First-principles data

r²SCAN gives SnIF (#31) a net magnetic moment μ of 0.00 μB/atom.
r²SCAN gives the RbBa3O2 (10-1) surface (#11) a surface energy γ of 0.14 J m-2.
r2SCAN's bands fitted to HSE06's (with spin-orbit coupling) predicts that Sc3InS6 (#146) has a bandgap of the input band structure (HSE06 with SOC) of 2.38 eV.
a learned potential, quasi-harmonic to first order, on a structure that the potential relaxed and DFT didn't predicts that Sc8O (#164) has an average linear thermal expansion coefficient at 300 K (machine-learning potential) of 10.0 10⁻⁶/K, an average coefficient of linear thermal expansion between 300 and 1000 K from a machine-learned interatomic potential of 10.6 10⁻⁶/K, a mean Grüneisen constant at 300 K using a machine-learned force field of 1.13, a thermal pressure coefficient αK_T at 300 K (MLIP) of 1.99 MPa/K, a linear thermal expansion coefficient along the a axis at 300 K from a machine-learning potential of 7.1 10⁻⁶/K and a coefficient of thermal expansion in the b direction at 300 K calculated with a machine learning interatomic potential of 7.1 10⁻⁶/K.